1. In4Se5S (space group Pm): DD-RSH-CAM calculated VBM–CBM gap 1.87 eV
2. Y₃RuAl₃Sn₂ (space group #189): r2SCAN+rVV10 (remark: doubtful: it includes the strain energy of another functional's geometry) formation energy -0.77 eV/atom
3. BaSr₂CaS₄ (space group #10): PET-MAD-S 1.6+D3(BJ) (machine-learned potential) incompressibility 54 GPa
4. Sr₂AgCu (space group #160): HSE density of electronic states g(E) within roughly 0.2 eV on either side of the Fermi level 0.465 states/eV per atom
5. BeSnPAs (space group #9): LAK electron effective mass m* 0.34 mₑ
6. In₂BiS (space group #166): r²SCAN (remark: doubtful: it relaxed to a cell whose proportions differ from the given one's by over 8%; without LO-TO splitting) highest phonon wavenumber at q = 0 (without LO–TO splitting) 132 1/cm
7. IrRuPt₂O₈ (space group #71): r2SCAN-L (remark: doubtful: the cells may be in different spin or electronic states, so their differences needn't come from the stated change) density of electronic states g(E) within roughly 0.4 eV on either side of the Fermi level 0.476 states/eV per atom
8. Hg₃Al₃S₃I₂Br (space group #157): r²SCAN electron effective mass m* 0.28 mₑ
9. In2AsN (space group P4/mmm), at 2 GPa: r²SCAN calculated VBM–CBM gap 0.00 eV
10. BaSrMgTeO₆ (space group #8): r²SCAN (remark: doubtful) average volume per atom 13.0 Å³/atom
11. Y₂Cu₂Sn (space group #65): r²SCAN calculated VBM–CBM gap 0.00 eV
12. Ta5Fe (space group P4/mmm), +1.2% biaxial strain in the (100) plane: GGA-PBEsol density of electronic states g(E) within roughly 0.2 eV on either side of the Fermi level 0.833 states/eV per atom, spin polarization near the Fermi level 6.08 %, largest atomic spin magnetic moment 0.837 μ_B, E_strain 4.184 meV per atom, avg. in-plane stress (+ = tension) 3.224 GPa
13. Ru₂Rh₄In₅Ga (space group #107), +2% uniaxial strain along [110]: r²SCAN average transverse strain -0.697 %
14. NbPd2P2 (space group P-3m1): LDA density of electronic states g(E) within roughly 0.2 eV on either side of the Fermi level 0.565 states/eV per atom
15. Mo₂IrNi (space group #25): PET-OMat-S (machine-learned potential) lowest zone-centre optic mode frequency (negative when imaginary) 95.18 1/cm
16. Al₃BN₂P₂ (space group #156): r²SCAN formation energy -0.78 eV/atom